{"formula": "Rb4NaVWO4F8", "sg": "P21/m, no. 11", "xc": "r²SCAN+rVV10", "magnetic moment [Bohr magnetons per atom]": 0.0}
{"formula": "lanthanum beryllium oxide La2BeO4", "sg": "P-6m2, no. 187", "xc": "r²SCAN+rVV10", "magnetic moment [Bohr magnetons per atom]": 0.0}
{"formula": "strontium calcium manganese oxide SrCa3Mn8O16", "sg": "Pmn21, no. 31", "xc": "r²SCAN+U", "magnetic moment [Bohr magnetons per atom]": 0.0}
{"formula": "Gd12Mg3Al10Si6O48", "sg": "R-3", "xc": "r2SCAN", "remark": "the magnetic order is undecided", "magnetic moment [Bohr magnetons per atom]": 0.0}